Computed values

## potassium palladium arsenide K2PdAs2 [Cmcm]
derived from perturbation theory for the dielectric response (r²SCAN) results
largest principal refractive index: 3.13
average Born effective charge of Pd: -0.07 e

## bismuth gold oxide BiAuO2 [C2/m]
r²SCAN, of the electrons alone, at long wavelengths results
refractive index n: 2.627
birefringence: 0.272

## cesium calcium chloride Cs3Ca2Cl7 [I4/mmm]
r²SCAN+rVV10 results
net magnetization: 0.00 μB/atom

## TlC2O2 [C2/m]
r²SCAN+rVV10 results
remark: without LO-TO splitting
highest Γ-point phonon frequency: 1792 cm-1